{"formula": "InTi3N3", "sg": "P4/mmm", "xc": "r²SCAN", "atomic volume [Å³/atom]": 11.9}
{"formula": "MoMn3As3", "sg": "C2/m", "xc": "r2SCAN+rVV10", "atomic volume [Å³/atom]": 16.2}